First-principles data

the reactant complex of the gas-phase abstraction TiCpCl3 + CH3 → TiCpCl2 + CH3Cl, doublet / ωB97X-D3(BJ) / relative entropy at 298 K and 1 bar (vs. separated reactants): -107.5 J/(mol K) / Hirshfeld partial charge summed over the first reactant's atoms: -0.01 e / net spin population on the first reactant fragment: 0.04
post-reactive complex for IrCl3 + Zn(C2H5)2 → Ir(C2H5)Cl2 + Zn(C2H5)Cl (ligand exchange, gas phase), triplet multiplicity / ωB97X-D3(BJ) / relative entropy at 298 K and 1 bar (vs. separated reactants): -173.2 J/(mol K) / bond length d_Cl–Zn of the additional bond between the two reacting species: 2.39 angstrom / Mayer bond order (MBO) of the additional Cl–Zn bond linking the reactants: 0.46 / Hirshfeld partial charge summed over the first reactant's atoms: -0.23 e / net spin population on the first reactant fragment: 1.90